First-principles data

* PbCdSe2 [I4/mcm]: r²SCAN volume 25.4 Å³/atom